Calculated properties

Within LAK on r2SCAN geometries, a Ga atom (bonded to 4 O; 2.56 Å from the defect) at an O vacancy holding one H (charge +1; as H on metal; the missing O was bonded to 1 In and 2 Ga; nearest metals Ga at 1.7 Å, In at 2.0 Å, Ga at 2.6 Å, Ga at 3.3 Å and In at 3.4 Å) in amorphous indium-gallium oxide (1:2 In:Ga) (remark: such values missed their lab check; a learned potential made the glass) is found to have a ⁷¹Ga quadrupole coupling constant (C_Q) of 32.8 MHz.
Within HSE06 on r2SCAN geometries, a Ga atom (bonded to 4 O; 3.35 Å from the defect) at an O vacancy holding two H (charge 0; as two H on metals; the missing O was bonded to 2 Ga and 1 Zn; nearest metals Ga at 1.8 Å, Zn at 2.0 Å, Zn at 3.0 Å, Zn at 3.1 Å and Ga at 3.2 Å) in amorphous gallium-zinc oxide (1:1 Ga:Zn) (remark: such values missed their lab check; a learned potential made the glass; includes a lasting rearrangement of the glass) is found to have a ⁷¹Ga quadrupole coupling constant (C_Q) of -19.0 MHz.
Within DFT-r2SCAN, a Ga atom (bonded to 6 O; 2.53 Å from the defect) at interstitial H (charge +1; as a hydroxyl; nearest metals Ga at 2.3 Å, In at 2.4 Å, Ga at 2.5 Å, In at 2.7 Å and Ga at 2.8 Å) in amorphous indium-gallium oxide (1:5 In:Ga) (remark: such values missed their lab check; a learned potential made the glass) is found to have a ⁷¹Ga quadrupole coupling constant (C_Q) of 13.3 MHz and an electric field gradient asymmetry parameter of 0.45.
Within DFT-r2SCAN, a Ga atom (bonded to 5 O; 3.84 Å from the defect) at interstitial H (charge +1; as a hydroxyl; nearest metals Ga at 2.4 Å, Ga at 2.4 Å, Ga at 2.8 Å, Ga at 3.0 Å and Ga at 3.3 Å) in amorphous Ga2O3 (remark: such values missed their lab check; a learned potential made the glass) is found to have a ⁷¹Ga quadrupole coupling constant (C_Q) of -26.5 MHz and an electric field gradient asymmetry parameter of 0.24.
A Ga atom (bonded to 4 O at 1.80 to 1.88 Å) (the higher in coupling of 2 such) in amorphous gallium-zinc oxide (5:1 Ga:Zn) (no defects, quench #7) was studied in HSE06 on r2SCAN geometries (remark: such values missed their lab check; a learned potential made the glass), where its ⁷¹Ga quadrupole coupling constant (C_Q) equals 14.1 MHz.
A Ga atom (bonded to 4 O; 3.78 Å from the defect) at an O vacancy (charge 0; the missing O was bonded to 2 Ga and 1 Zn; nearest metals Zn at 1.3 Å, Ga at 1.5 Å, Ga at 2.9 Å, Ga at 3.2 Å and Ga at 3.3 Å) in amorphous In-Ga-Zn-O (In:Ga:Zn = 1:4:1) was studied in DFT-r2SCAN (remark: such values missed their lab check; a learned potential made the glass), where its ⁷¹Ga quadrupole coupling constant (C_Q) equals 20.9 MHz and its electric field gradient asymmetry parameter equals 0.45.
A Ga atom (bonded to 5 O; 3.85 Å from the defect) at an O vacancy holding one H (charge -1; as H on metal; the missing O was bonded to 2 In and 1 Ga; nearest metals Ga at 1.5 Å, In at 2.0 Å, In at 2.6 Å, In at 3.2 Å and Ga at 3.2 Å) in amorphous In-Ga oxide (In:Ga = 2:1) was studied in HSE06 on r2SCAN geometries (remark: such values missed their lab check; a learned potential made the glass; it may ionize in a larger cell; metals trap two of the electrons, and in HSE06 such forms are almost never as stable as charge +1), where its ⁷¹Ga quadrupole coupling constant (C_Q) equals 9.5 MHz.
Within LAK on r2SCAN geometries, a Ga atom (bonded to 4 O; 3.90 Å from the defect) at an O vacancy holding one H (charge -1; as H on metal; the missing O was bonded to 3 Ga; nearest metals Ga at 1.5 Å, Ga at 1.7 Å, Ga at 2.1 Å, Zn at 3.6 Å and Ga at 3.6 Å) in amorphous gallium-zinc oxide (2:1 Ga:Zn) (remark: such values missed their lab check; a learned potential made the glass; metals trap two of the electrons) is found to have a ⁷¹Ga quadrupole coupling constant (C_Q) of -18.1 MHz.
Within LAK on r2SCAN geometries, a Ga atom (bonded to 4 O; 2.48 Å from the defect) at interstitial H (charge -1; as a hydroxyl; nearest metals Ga at 2.5 Å, Ga at 2.6 Å, Ga at 2.6 Å, In at 2.8 Å and In at 2.8 Å) in amorphous In-Ga-Zn-O (In:Ga:Zn = 3:2:1) (remark: such values missed their lab check; a learned potential made the glass; it may ionize in a larger cell; metals trap two of the electrons, and in HSE06 such forms are almost never as stable as charge +1; includes a lasting rearrangement of the glass; the sign means little, as η is near 1) is found to have a ⁷¹Ga quadrupole coupling constant (C_Q) of -7.7 MHz.